Calculated properties

Q: What does HSE give for monoclinic Ca2WO5 [P2_1/c, monoclinic]?
A: The ε_∞ is 3.94, the refractive index is 1.99, the birefringence magnitude is 0.038, the R (below E_g) is 0.109 and the electronic polarizability α_e is 12.1 Å³ per formula unit.

Task: estimate the r²SCAN result for orthorhombic AgMnCrS4 [Imma, orthorhombic].
Answer: magnetic moment per atom 0.86 Bohr magnetons per atom